Calculated properties

Crystal & Symmetry & Method & Result \\
\hline
Hf$_{2}$AuAl$_{3}$ & Fmmm & r²SCAN & interband ε2 (0.5 eV) 59; interband ε2 (0.75 eV) 48; interband ε2 (1 eV) 39; interband ε2 (1.25 eV) 27; interband ε2 (1.5 eV) 24; interband ε2 (2 eV) 21 \\
Fe$_{3}$Co$_{4}$Rh & P4/mmm & r²SCAN & interband ε2 (0.5 eV) 61; interband ε2 (0.75 eV) 36; interband ε2 (1 eV) 34; interband ε2 (1.25 eV) 25; interband ε2 (1.5 eV) 22; interband ε2 (2 eV) 22 \\
Sr$_{2}$AgIn & P2$_{1}$/m & r²SCAN & interband ε2 (3 eV) 6.1; interband ε2 (5 eV) 3.1 \\
half-Heusler TiFeSb & - & r²SCAN & interband ε2 (0.5 eV) 18; interband ε2 (0.75 eV) 4.8; interband ε2 (1 eV) 3.6; interband ε2 (1.25 eV) 6.9; interband ε2 (1.5 eV) 11; interband ε2 (2 eV) 11 \\